First-principles data

We ran r2SCAN+D3(BJ) on antifluorite lithium telluride and found that its calculated smallest direct gap is 3.921 eV.
We ran DFT-LDA on a sheet of Pt2SSe3 and found that its calculated smallest direct gap is 1.552 eV.
We ran HSE06@PBE on ordered In0.25Ga0.75Se0.75S0.25 in P3m1 (at a pressure of 1.5 GPa) and found that its calculated smallest direct gap is 1.378 eV.
When Ba2F3H3Na2 in P-4m2 is calculated with PW91, the calculated smallest direct gap is 3.592 eV.
We ran LDA (VWN) on cubic cesium lead chloride and found that its calculated smallest direct gap is 1.776 eV.
When O6Si2Ti in C2 is calculated with HSE03, the calculated smallest direct gap is 5.838 eV.
When LiCoOSe in R3m (at 3 GPa) is calculated with DFT (PBEsol), the calculated smallest direct gap is 0.581 eV.
We ran PBE+D3(BJ) on HfSSe in P3m1 (+1% (0001) biaxial strain) and found that its calculated smallest direct gap is 1.601 eV.